Computed values

GGA-PBEsol run on Cu diffusion along the coincidence interface of Ru(0001) with N-terminated TiN(111), matched at 16:13 surface cells, rotated by 13.9°, TiN strained by 0.3% and 0.3% (remark: the same calculation in r2SCAN missed its lab check; an idealized interface; not relaxed in its magnetic state) finished: total activation energy for diffusion along [2-1-10] = 3.47 eV, total activation energy for diffusion along [01-10] = 3.47 eV, activation energy in the easiest direction minus the bulk value = -1.55 eV, activation energy in the easiest direction minus the bulk value, plus the segregation energy = -2.28 eV
r²SCAN run on F diffusion along the Σ3 (110) twist grain boundary in bcc Mo (remark: this method missed its lab check) finished: total activation energy for diffusion along [1-12] = 0.62 eV, total activation energy for diffusion along [1-1-1] = 0.72 eV, activation energy in the easiest direction minus the bulk value = 0.05 eV, activation energy in the easiest direction minus the bulk value, plus the segregation energy = -0.78 eV
GGA-PBEsol run on Mn diffusion in bulk Rh (remark: the same calculation in r2SCAN missed its lab check) finished: total activation energy for diffusion = 3.91 eV
r²SCAN run on H diffusion along the symmetrical [1-10] tilt boundary (Σ = 3, (112) boundary plane) in body-centred cubic W (remark: this method missed its lab check) finished: total activation energy for diffusion along [1-10] = 0.53 eV, total activation energy for diffusion along [11-1] = 0.58 eV, activation energy in the easiest direction minus the bulk value = 0.32 eV, activation energy in the easiest direction minus the bulk value, plus the segregation energy = -0.33 eV
GGA-PBEsol run on C diffusion in fcc Ir (bulk) (remark: the same calculation in r2SCAN missed its lab check) finished: total activation energy for diffusion = 1.73 eV
GGA-PBEsol run on B diffusion along the coincidence interface of Rh(111) with N-terminated wurtzite AlN(000-1), 4:3 coincidence cell, rotation angle 30°, AlN strained by -0.1% and -0.1% (remark: the same calculation in r2SCAN missed its lab check; an idealized interface) finished: total activation energy for diffusion along [-101] = 1.23 eV, total activation energy for diffusion along [1-21] = 1.23 eV, activation energy in the easiest direction minus the bulk value = -1.08 eV, activation energy in the easiest direction minus the bulk value, plus the segregation energy = -1.33 eV
r²SCAN run on diffusion of Ru within the plane of the Σ3 (112)/[1-10] symmetric tilt GB of FCC Cu (remark: this method missed its lab check) finished: total activation energy for diffusion along [1-10] = 1.48 eV, total activation energy for diffusion along [11-1] = 1.81 eV
GGA-PBEsol run on P diffusion along the (20-21)[1-210] symmetric tilt grain boundary in hcp Ru (remark: the same calculation in r2SCAN missed its lab check) finished: total activation energy for diffusion along [1-210] = 2.76 eV, total activation energy for diffusion along [10-1-4] = 4.52 eV, activation energy in the easiest direction minus the bulk value = -1.21 eV, activation energy in the easiest direction minus the bulk value, plus the segregation energy = -2.53 eV